First-principles data

r²SCAN run on LiSr3Be3(BO3)3F4 (R3m) finished: highest phonon frequency = 1386 cm-1, highest longitudinal phonon frequency at gamma = 1386 cm-1, mean phonon frequency = 499 cm-1, Debye temperature of the mean phonon frequency = 958 K, widest phonon gap = 217 cm-1, zero point energy = 92.9 meV/atom